First-principles data

wurtzite-structure Al0.67Sc0.33N with 12.5% of its cation sites occupied by Lu, zero external stress, single Al26Sc16Lu6N48 SQS cell, lowest-lying free (unconstrained) switching path found, 48-f.u. cell | r2SCAN+rVV10 | volume per cation site (at the transition state): 24.00 Å³ | c/a ratio (at the transition state): 1.389 | calculated band gap (at the transition state): 2.12 eV